Calculated properties

According to WC, Cs4CuHgAs2 (C2/m) has a DOS near E$_{F}$ (about ±0.2 eV) of 0.532 states/eV per atom.